Crystal; Space group; Case; Functional; Result
Y3C (013); Immm, #71; top layer a half-occupied layer of Y, then a half-occupied layer of Y, a half-occupied layer of C, a half-occupied layer of Y, a half-occupied layer of Y and Y; r²SCAN+rVV10; tensile surface stress averaged over directions 0.3 N/m
MnV2Se4 (20-1); C2/m, #12; top layer Se, then VSe, from the bulk band edges; HSE06 hybrid DFT; electron affinity 4.52 eV
BaLaAuSeS2; Cmcm, #63; nitrogen-for-selenium substitution, at the chemical potential limit most favorable to the defect; r²SCAN+rVV10 with HSE06 band edges; "formation energy with Fermi level at valence band top (charge +1) 4.12 eV; formation energy with Fermi level at valence band top (charge 0) 4.14 eV; formation energy with Fermi level at valence band top (charge -1) 4.79 eV"
Ag2MgSnS4; P-42m; S vacancy; HSE06 hybrid DFT; "transition level above valence band (+2/0) 0.47 eV; transition level below conduction band (+2/0) 1.12 eV"